Simulation summary

[PBEsol] CsTlClI (P4mm), (110) surface, 10.2 Å film: surface energy σ = 0.1 J/m2
[r2SCAN] orthorhombic CsNC (Amm2), (010) surface, thickness t = 14.4 Å: calculated E_gap = 4.8 eV